C16H12Cu2HgI4N2S (space group C2/c, monoclinic) by r²SCAN+rVV10 -> H–C nearest-neighbor distance 1.08 Å, N–C nearest-neighbor distance 1.16 Å, first-neighbor distance r(C–C) 1.38 Å, C–S nearest-neighbor distance 1.84 Å, N–Cu nearest-neighbor distance 1.89 Å, Cu–I nearest-neighbor distance 2.63 Å
intermetallic LaRhZn (space group C2/m, monoclinic) by DFT (r2SCAN) -> Rh–Zn nearest-neighbor distance 2.59 Å, La–Rh nearest-neighbor distance 2.73 Å
protactinium tantalum vanadium oxide (PaTaVO6) (space group P-31c, trigonal) by r²SCAN+U -> Ta–O nearest-neighbor distance 1.99 Å, Pa–O nearest-neighbor distance 2.19 Å, V–O nearest-neighbor distance 2.23 Å
intermetallic TiPd6Pt (space group P4/mmm, tetragonal) by DFT (r2SCAN) -> first-neighbor distance r(Pd–Pd) 2.71 Å, Ti–Pd nearest-neighbor distance 2.74 Å, Pd–Pt nearest-neighbor distance 2.76 Å